[RPBE//rev-vdW-DF2] Rh(acac)(CO)2* → Rh(CO)2* + acac* on Rh(111) with 11.4 Al per nm² preadsorbed, 1.57 nm² cell, acac: acetylacetonate (remark: the layer has a lower arrangement that the search missed; the barrier may be far too high, as the path may not begin at the reactant's lowest pose; the surface itself rearranges; the layer rearranges into a higher form than its reference, and a lower one may exist; the search may have missed a lower arrangement of the layer; it binds differently on the clean surface): change in apparent activation energy relative to the clean surface, both measured from the gas phase = -2.04 eV